{"formula": "CoAu₂Cu₃Sn₆", "sg": "P3m1", "xc": "SCAN", "density of states N(E) averaged over approximately EF ± 0.4 eV [states/eV per atom]": 0.406}
{"formula": "Sn₃Si₃C₈", "sg": "R3m", "case": "P = 1.5 GPa", "xc": "GGA-PBEsol", "density of states N(E) averaged over approximately EF ± 0.4 eV [states/eV per atom]": 0.056}